Calculated properties

FeAu (Pm-3m) / EAM (force field) (remark: not the ground state) / ΔE relative to P4/mmm: 8.52 meV atom⁻¹
Pb2HfNbO6 (I4mm) / hybrid DFT (HSE06) (remark: doubtful: it includes the strain energy of another functional's geometry) / ΔE relative to P4/mmm: -6.12 meV atom⁻¹
AuSn (Cmmm) / DFT-LDA (remark: doubtful: it includes the strain energy of another functional's geometry) / ΔE relative to P4/mmm: 3.55 meV atom⁻¹
L10 CoNi (P4/mmm), started as Cmmm / MEAM (force field) / ΔE relative to P4/mmm: 0.00 meV atom⁻¹
Ta5Ni (C2/m) / WC (remark: doubtful: it includes the strain energy of another functional's geometry) / ΔE relative to P4/mmm: 3.80 meV atom⁻¹
barium iron niobate (Ba2FeNbO6) (P4/mmm), starting from the monoclinic Cm structure / MACE-MPA-0 (machine-learned potential) / ΔE relative to P4/mmm: 0.00 meV atom⁻¹
CaPbSn2O6 (Pmm2) / DFT (r2SCAN) / ΔE relative to P4/mmm: -18.19 meV atom⁻¹
AgRu (R-3m) / PET-OMat-S (machine-learned potential) / ΔE relative to P4/mmm: -110.3 meV atom⁻¹
iron platinum (FePt) (Pm-3m) / RPA@PBEsol (remark: not the ground state; doubtful: it includes the strain energy of another functional's geometry) / ΔE relative to P4/mmm: 171.8 meV atom⁻¹
VCu3 (Pmmn) / OFR2 (remark: doubtful: it includes the strain energy of another functional's geometry) / ΔE relative to P4/mmm: 85.04 meV atom⁻¹
Sc5In3 (I4/mmm) / DFT (r2SCAN) (remark: doubtful: it includes the strain energy of another functional's geometry) / ΔE relative to P4/mmm: -6.42 meV atom⁻¹
TiAg (R-3m) / RPA@PBEsol (remark: doubtful: it includes the strain energy of another functional's geometry) / ΔE relative to P4/mmm: 65.98 meV atom⁻¹
LaSb (P63/mmc) / hybrid DFT (HSE06) (remark: doubtful: it includes the strain energy of another functional's geometry) / ΔE relative to P4/mmm: -179.6 meV atom⁻¹
Y2ZnIn (Amm2) / hybrid DFT (HSE06) (remark: doubtful: it includes the strain energy of another functional's geometry) / ΔE relative to P4/mmm: 50.32 meV atom⁻¹
Pd5Cu3 (C2/m) / EAM (force field) / ΔE relative to P4/mmm: 71.06 meV atom⁻¹
BaSrCo2O6 (P-6m2) / SevenNet-0 (machine-learned potential) / ΔE relative to P4/mmm: -110.9 meV atom⁻¹